DFT results

With ωB97M-V//r²SCAN+rVV10, we obtain for MoF6 adsorbed on hydroxylated β-Ga2O3(010) with 5.8 terminal OH and 5.8 bridging OH per nm² (coverage 0.73 per nm², reacted: split into MoOF5 (with O from the surface, on Ga) and F (on Ga), 1 Mo-F bond opened) (remark: not checked against measurements; other products may be lower) a reactive adsorption energy from the gas (negative if exothermic) of -1.63 eV.
Calculations on C2H4 on the Si(100)-(2×1):F surface, one F on every dimer atom (coverage 0.85 per nm², reacted: 2 of its C on 1 Si, inserted into a surface bond, and in the surface 1 Si-Si bond opened) with ωB97M-V//r²SCAN+rVV10 (remark: not checked against measurements; other products may be lower) yield a reactive adsorption energy from the gas (negative if exothermic) of -1.90 eV.